* trigonal Sc2CI2 (P-3m1): HSE06+D3 theoretical minimum direct energy gap 1.978 eV
* Mg2Mn2S3Se (R3m): PET-OMat-S (machine-learned potential) (remark: not the ground state) elastic constant C44 15.35 GPa, Poisson's ratio (Voigt–Reuss–Hill average) 0.353, longitudinal sound velocity v_l (polycrystalline) 5.160 km/s, speed of sound (shear waves, polycrystal) 2.460 km/s, Debye temperature from elastic constants 287.7 K
* tetragonal Sr4In5La (P4/mmm): SOGGA mean atomic volume 31.2 Å³ per atom
* cubic perovskite BaZrO3, initial space group P4/mbm: rSCAN (remark: doubtful: it includes the strain energy of another functional's geometry) formation energy -3.60 eV per atom; vs experiment: formation enthalpy -423.2 kcal/mol (298 K)
* monoclinic benzene (C6H6): HSE06+D3 unit-cell parameter a 5.626 angstrom, b-axis length 5.558 angstrom, c-axis lattice parameter 7.849 angstrom, theoretical density 1.134 g/cm^3, mean NN distance 1.083 angstrom, lattice angle β of the conventional cell 111.2 degrees
* Ga2Al2N3Sb (R3m): HSE (remark: doubtful: it includes the strain energy of another functional's geometry) formation energy -0.58 eV per atom
* tetragonal Pb4HgSe5 (I4/mmm): r²SCAN theoretical energy gap 0.00 eV
* tetragonal SrMnSb2 (P4/nmm): r²SCAN unit-cell parameter a 4.406 angstrom, c-axis lattice parameter 11.70 angstrom, theoretical density 5.643 g/cm^3, mean NN distance 3.018 angstrom, distance from strontium to the closest atom in its first coordination shell 3.435 angstrom, longest Sr bond length in the first coordination shell 3.898 angstrom
* monoclinic AgPtCu2 (P2/c), (001)-plane biaxial strain: +2%: r²SCAN unit-cell parameter a 4.623 angstrom, b-axis length 5.687 angstrom, c-axis lattice parameter 4.713 angstrom, theoretical density 12.34 g/cm^3, mean NN distance 2.649 angstrom, distance from platinum to the closest atom in its first coordination shell 2.647 angstrom
* Hf2FeCo3 (P63/mmc): HISS theoretical energy gap 0.00 eV
* orthorhombic CH3Br (Cmc2_1): HSEsol effective mass of electrons 0.73 m0
* triclinic C15H10O2 (P-1): rVV10 (remark: doubtful) effective mass of electrons 3.36 m0
* rhombohedral ordered Si0.375Ge0.625 (R3m), (0001)-plane biaxial strain: +3%: evGW0@r2SCAN theoretical energy gap 0.59 eV
* monoclinic LiNaBi2Se4 (P2/m): PET-OMat-S (machine-learned potential) lowest optical-branch frequency at the BZ center (negative for an imaginary mode) -35.90 cm^-1
* rhombohedral Zn3Al2S5Se (R3), (0001)-plane biaxial strain: +1%: revPBE0 absorption edge at α = 10 μm⁻¹ 5.062 eV, R at 589 nm 14.39 %, 589 nm refractive index 2.223, absorption index k at 589 nm 0.000, 193 nm refractive index 3.295, absorption index k at 193 nm 0.860
* NiMg3 (Pm-3m): GGA-PBEsol elastic constant C44 56.04 GPa, Poisson's ratio (Voigt–Reuss–Hill average) 0.280, longitudinal sound velocity v_l (polycrystalline) 5.706 km/s, speed of sound (shear waves, polycrystal) 3.153 km/s, Debye temperature from elastic constants 404.8 K
* ZrTa2CrC4 (R3m): MACE-MPA-0 (machine-learned potential) Hill shear modulus 180.1 GPa, isotropic Young's modulus in the Voigt–Reuss–Hill (VRH) scheme 451.2 GPa, elastic constant C11 532.6 GPa, elastic constant C12 176.7 GPa, elastic constant C13 195.4 GPa, elastic constant C33 537.2 GPa
* C2Cl4N3P (Cmcm), -3% uniaxial strain along [001], other dimensions held: DFT-LDA (remark: doubtful) effective mass of electrons 4.73 m0
* orthorhombic Pd6AuAl2 (Fmmm): HSE mean atomic volume 14.9 Å³ per atom
* tetragonal AgCa2GaTe4 (I-42m): GGA-PBEsol theoretical density 4.422 g/cm^3, mean NN distance 2.753 angstrom, unit-cell parameter a 6.511 angstrom, c-axis lattice parameter 13.61 angstrom, Ca-site bond length averaged over the 4 nearest neighbours 3.018 angstrom
* orthorhombic Pd3Co2 (Cmmm), parallel spin alignment: GGA-PBEsol mean density of states in a window of roughly ±0.4 eV centred on E_F 1.084 states/eV per atom, spin polarization near E_F -64.84 %, largest on-site spin moment 1.919 μ_B
* χ-WCo3, (10-10)-plane biaxial strain: +1.6%: GGA-PBEsol (remark: doubtful) strain energy E_s 10.04 meV/atom
* trigonal Hf4Si2CP (P-3m1): HSE lowest optical-branch frequency at the BZ center (negative for an imaginary mode) 66.15 cm^-1
* monoclinic Ta2Se3 (P2_1/m): optB88-vdW mean density of states in a window of roughly ±0.2 eV centred on E_F 0.438 states/eV per atom
* SnSiN2 (Ima2), at 10 GPa: GW (G0W0@r2SCAN) theoretical energy gap 0.66 eV
* monoclinic SbAs3Se6 (P2_1/m): rev-vdW-DF2 formation energy -0.15 eV per atom
* cubic Ti2O3 (Ia-3), in the unit cell of Mn2O3: DFT-LDA theoretical energy gap 0.00 eV; vs experiment: unstrained Ti2O3 (corundum, R-3c): band gap 0.2 eV (approximate, semiconducting phase below 390 K)
* trigonal Hf4MoSe8Te2 (P3m1): SCAN theoretical energy gap 0.00 eV
* tetragonal MgTaOs2 (P4/mmm): WC mean density of states in a window of roughly ±0.2 eV centred on E_F 0.646 states/eV per atom, avg. Fermi velocity v_F 4.462 10⁵ m/s
* triclinic ZrS2I2 (P-1), (001)-plane biaxial strain: +0.5%: HSE06+D3 longest Zr bond length in the first coordination shell 3.373 angstrom, strain perpendicular to the (001) plane -0.246 %
* tetragonal Ti2IrPtCu2Al2 (P-4m2): HSE theoretical energy gap 0.00 eV
* rhombohedral ordered Sn0.5Si0.125Ge0.375 (R3m), +1.5% strain along [0001], no Poisson relaxation: r²SCAN theoretical energy gap 0.00 eV